Simulation summary

With r²SCAN, we obtain for LaPt<sub>4</sub>In (F-43m) a density of electronic states g(E) within roughly 0.4 eV on either side of the Fermi level of 0.421 states/eV per atom. With HISS, we obtain for Zn<sub>2</sub>SnAs<sub>3</sub> (010) (Cc) (18.3-Å-thick slab) a density of electronic states g(E) within roughly 0.2 eV on either side of the Fermi level of 0.370 states/eV per atom. With MACE-MPA-0 (machine-learned potential), we obtain for ZrTiAs (I4/mmm) a heat of formation of -0.99 eV per atom. With GGA-PBEsol, we obtain for a neutral vacant phosphorus site (site 1 of 3) in In<sub>4</sub>NP<sub>3</sub> (P3m1) (32-atom supercell, elemental reference states) an E<sub>f</sub> of 1.98 eV.